non-spin-polarized r2SCAN+rVV10//rev-vdW-DF2 in VASP gives N2O* dissociation to N2* + O* at the (111) surface of rhodium (remark: the same calculation in rev-vdW-DF2 missed its lab check; these minima needn't be the lowest) an activation barrier of the forward step, referenced to the local minimum just before the saddle point of 0.097 eV and an activation energy for the back reaction from the local minimum just after the saddle point of 2.953 eV.
non-spin-polarized r2SCAN+rVV10//rev-vdW-DF2 in VASP predicts that CH3NH2* dissociation to CH3NH* + H* at the (111) surface of copper (remark: the same calculation in rev-vdW-DF2 missed its lab check; these minima needn't be the lowest) has an activation barrier of the forward step, referenced to the local minimum just before the saddle point of 1.581 eV and an activation energy for the back reaction from the local minimum just after the saddle point of 0.909 eV.
non-spin-polarized r2SCAN+rVV10//rev-vdW-DF2 in VASP predicts that the reaction Al(CH3CH(CH2)CH3)2* → Al(CH3CH(CH2)CH3)* + CH3CH(CH2)CH3* on RhAl(110) (remark: the same calculation in rev-vdW-DF2 missed its lab check; these minima needn't be the lowest) has an activation barrier of the forward step, referenced to the local minimum just before the saddle point of 0.109 eV and an activation energy for the back reaction from the local minimum just after the saddle point of 0.196 eV.
non-spin-polarized r2SCAN+rVV10//rev-vdW-DF2 in VASP predicts that the CHCHCC* → CCHCC* + H* reaction on PtSi(011) (remark: the same calculation in rev-vdW-DF2 missed its lab check; these minima needn't be the lowest) has an activation barrier of the forward step, referenced to the local minimum just before the saddle point of 1.685 eV and an activation energy for the back reaction from the local minimum just after the saddle point of 1.231 eV.
non-spin-polarized r2SCAN+rVV10//rev-vdW-DF2 in VASP predicts that MoOF2* dissociation to MoF2* + O* at the (110) surface of molybdenum (remark: the same calculation in rev-vdW-DF2 missed its lab check; these minima needn't be the lowest) has an activation barrier of the forward step, referenced to the local minimum just before the saddle point of 0.239 eV and an activation energy for the back reaction from the local minimum just after the saddle point of 0.004 eV.
non-spin-polarized r2SCAN+rVV10//rev-vdW-DF2 in VASP gives the reaction SiHN(CH3)2* → SiN(CH3)2* + H* on TaSi2(10-12) (remark: the same calculation in rev-vdW-DF2 missed its lab check; these minima needn't be the lowest) an activation barrier of the forward step, referenced to the local minimum just before the saddle point of 0.015 eV and an activation energy for the back reaction from the local minimum just after the saddle point of 0.097 eV.
non-spin-polarized r2SCAN+rVV10//rev-vdW-DF2 gives the reaction Ti(CH2)(CH3)* → Ti(CH3)* + CH2* on Al3Ti(110) (remark: the same calculation in rev-vdW-DF2 missed its lab check; these minima needn't be the lowest) an activation barrier of the forward step, referenced to the local minimum just before the saddle point of 0.547 eV and an activation energy for the back reaction from the local minimum just after the saddle point of 0.005 eV.
non-spin-polarized r2SCAN+rVV10//rev-vdW-DF2 gives the reaction CH3C(CH2)CHC(CH3)CH2O* → dmpd* + O* on Ru(0001) (dmpd: 2,4-dimethylpentadienyl) (remark: the same calculation in rev-vdW-DF2 missed its lab check; these minima needn't be the lowest) an activation barrier of the forward step, referenced to the local minimum just before the saddle point of 0.702 eV and an activation energy for the back reaction from the local minimum just after the saddle point of 1.630 eV.
non-spin-polarized r2SCAN+rVV10//rev-vdW-DF2 predicts that BCl* → B* + Cl* on Ir(111) (remark: the same calculation in rev-vdW-DF2 missed its lab check; these minima needn't be the lowest) has an activation barrier of the forward step, referenced to the local minimum just before the saddle point of 1.200 eV and an activation energy for the back reaction from the local minimum just after the saddle point of 0.495 eV.
non-spin-polarized r2SCAN+rVV10//rev-vdW-DF2 in VASP predicts that the reaction HfCpCl2* → HfCpCl* + Cl* on HfN(100) (remark: the same calculation in rev-vdW-DF2 missed its lab check; these minima needn't be the lowest) has an activation barrier of the forward step, referenced to the local minimum just before the saddle point of 0.457 eV and an activation energy for the back reaction from the local minimum just after the saddle point of 0.485 eV.
non-spin-polarized r2SCAN+rVV10//rev-vdW-DF2 predicts that the reaction Ta(NH)Br2* → TaNBr2* + H* on ε-TaN(10-11) (remark: the same calculation in rev-vdW-DF2 missed its lab check; these minima needn't be the lowest) has an activation barrier of the forward step, referenced to the local minimum just before the saddle point of 1.065 eV and an activation energy for the back reaction from the local minimum just after the saddle point of 1.008 eV.
non-spin-polarized r2SCAN+rVV10//rev-vdW-DF2 gives the reaction PF* → F* + P* on CoAl(110) (remark: the same calculation in rev-vdW-DF2 missed its lab check; these minima needn't be the lowest) an activation barrier of the forward step, referenced to the local minimum just before the saddle point of 0.340 eV and an activation energy for the back reaction from the local minimum just after the saddle point of 0.753 eV.
non-spin-polarized r2SCAN+rVV10//rev-vdW-DF2 predicts that the surface reaction SiHN(CH3)2(ads) → N(CH3)2(ads) + SiH(ads) on HfSi(210) (remark: the same calculation in rev-vdW-DF2 missed its lab check; these minima needn't be the lowest) has an activation barrier of the forward step, referenced to the local minimum just before the saddle point of 0.539 eV and an activation energy for the back reaction from the local minimum just after the saddle point of 0.163 eV.
non-spin-polarized r2SCAN+rVV10//rev-vdW-DF2 in VASP gives the reaction SiH3SiH2* → SiH3* + SiH2* on C49-TiSi2(021) (remark: the same calculation in rev-vdW-DF2 missed its lab check; these minima needn't be the lowest) an activation barrier of the forward step, referenced to the local minimum just before the saddle point of -0.003 eV and an activation energy for the back reaction from the local minimum just after the saddle point of 0.431 eV.
non-spin-polarized r2SCAN+rVV10//rev-vdW-DF2 predicts that the reaction RuH(PF3)* → Ru(PF3)* + H* on CsCl-type RuSi(110) (remark: the same calculation in rev-vdW-DF2 missed its lab check; these minima needn't be the lowest) has an activation barrier of the forward step, referenced to the local minimum just before the saddle point of 0.692 eV and an activation energy for the back reaction from the local minimum just after the saddle point of 0.112 eV.
non-spin-polarized r2SCAN+rVV10//rev-vdW-DF2 gives the surface reaction CHCHCCC(ads) → CHCHC(ads) + C2(ads) on NiSi(111) (remark: the same calculation in rev-vdW-DF2 missed its lab check; these minima needn't be the lowest) an activation barrier of the forward step, referenced to the local minimum just before the saddle point of 0.844 eV and an activation energy for the back reaction from the local minimum just after the saddle point of 1.300 eV.
non-spin-polarized r2SCAN+rVV10//rev-vdW-DF2 predicts that the reaction CH2C* → CH2* + C* on MnP-type RhSi(011) (remark: the same calculation in rev-vdW-DF2 missed its lab check; these minima needn't be the lowest) has an activation barrier of the forward step, referenced to the local minimum just before the saddle point of 1.450 eV and an activation energy for the back reaction from the local minimum just after the saddle point of 0.190 eV.
non-spin-polarized r2SCAN+rVV10//rev-vdW-DF2 gives the AlCl3* → AlCl2* + Cl* reaction on Al3Sc(111) (remark: the same calculation in rev-vdW-DF2 missed its lab check; these minima needn't be the lowest) an activation barrier of the forward step, referenced to the local minimum just before the saddle point of 0.125 eV and an activation energy for the back reaction from the local minimum just after the saddle point of 0.068 eV.
non-spin-polarized r2SCAN+rVV10//rev-vdW-DF2 in VASP gives the reaction HF* → F* + H* on IrAl(110) (remark: the same calculation in rev-vdW-DF2 missed its lab check; these minima needn't be the lowest) an activation barrier of the forward step, referenced to the local minimum just before the saddle point of 0.015 eV and an activation energy for the back reaction from the local minimum just after the saddle point of 1.112 eV.
non-spin-polarized r2SCAN+rVV10//rev-vdW-DF2 in VASP gives the reaction Mo(NH3)* → Mo* + NH3* on β-Mo2N(001) (remark: the same calculation in rev-vdW-DF2 missed its lab check; these minima needn't be the lowest) an activation barrier of the forward step, referenced to the local minimum just before the saddle point of 0.748 eV and an activation energy for the back reaction from the local minimum just after the saddle point of 0.146 eV.
non-spin-polarized r2SCAN+rVV10//rev-vdW-DF2 gives the CH3O* → CH3* + O* reaction on NiSi2(111) (remark: the same calculation in rev-vdW-DF2 missed its lab check; these minima needn't be the lowest) an activation barrier of the forward step, referenced to the local minimum just before the saddle point of 2.483 eV and an activation energy for the back reaction from the local minimum just after the saddle point of 2.272 eV.
non-spin-polarized r2SCAN+rVV10//rev-vdW-DF2 in VASP gives the reaction AlCl2* → AlCl* + Cl* on NiAl(110) (remark: the same calculation in rev-vdW-DF2 missed its lab check; these minima needn't be the lowest) an activation barrier of the forward step, referenced to the local minimum just before the saddle point of 0.425 eV and an activation energy for the back reaction from the local minimum just after the saddle point of 0.014 eV.
non-spin-polarized r2SCAN+rVV10//rev-vdW-DF2 in VASP predicts that the reaction SiClCH3* → SiCH3* + Cl* on CoSi(100) (remark: the same calculation in rev-vdW-DF2 missed its lab check; these minima needn't be the lowest) has an activation barrier of the forward step, referenced to the local minimum just before the saddle point of 0.044 eV and an activation energy for the back reaction from the local minimum just after the saddle point of 0.080 eV.
non-spin-polarized r2SCAN+rVV10//rev-vdW-DF2 in VASP predicts that the reaction N(CH3)3* → CH3N(CH2)CH3* + H* on γ-TiAl(110) (remark: the same calculation in rev-vdW-DF2 missed its lab check; these minima needn't be the lowest) has an activation barrier of the forward step, referenced to the local minimum just before the saddle point of 1.662 eV and an activation energy for the back reaction from the local minimum just after the saddle point of 1.777 eV.
non-spin-polarized r2SCAN+rVV10//rev-vdW-DF2 predicts that the reaction MoOCl4* + Si* → MoOCl3* + SiCl* on Mo5Si3(110) (remark: the same calculation in rev-vdW-DF2 missed its lab check; these minima needn't be the lowest) has an activation barrier of the forward step, referenced to the local minimum just before the saddle point of 0.236 eV and an activation energy for the back reaction from the local minimum just after the saddle point of 0.436 eV.
non-spin-polarized r2SCAN+rVV10//rev-vdW-DF2 in VASP predicts that the reaction TiI4* + Si* → TiI3* + SiI* on TiSi(210) (remark: the same calculation in rev-vdW-DF2 missed its lab check; these minima needn't be the lowest) has an activation barrier of the forward step, referenced to the local minimum just before the saddle point of 0.125 eV and an activation energy for the back reaction from the local minimum just after the saddle point of 0.501 eV.
non-spin-polarized r2SCAN+rVV10//rev-vdW-DF2 predicts that the SiHCl2* → SiCl2* + H* reaction on ZrSi2(021) (remark: the same calculation in rev-vdW-DF2 missed its lab check; these minima needn't be the lowest) has an activation barrier of the forward step, referenced to the local minimum just before the saddle point of 0.142 eV and an activation energy for the back reaction from the local minimum just after the saddle point of 0.123 eV.
non-spin-polarized r2SCAN+rVV10//rev-vdW-DF2 in VASP gives the CH2CHCHC* → CHCHCHC* + H* reaction on NbSi2(10-12) (remark: the same calculation in rev-vdW-DF2 missed its lab check; these minima needn't be the lowest) an activation barrier of the forward step, referenced to the local minimum just before the saddle point of 0.698 eV and an activation energy for the back reaction from the local minimum just after the saddle point of 0.972 eV.